Calculated properties

pristine surface of amorphous Al2O3, surface Al atom (bonded to 5 O; 2.4 Å below the adsorbate-free surface's top heavy atom) beside intact adsorbed HfCl4, adsorbed at a surface density of 0.90 × 10¹⁴ per cm² / r2SCAN on r2SCAN+rVV10 geometries (remark: one small patch, and a learned potential made the glass; at best metastable, as a reacted form is lower) / Al Bader charge (ground state): 2.51 e / QTAIM charge of Al in the presence of the core hole, including the hole's charge: 2.96 e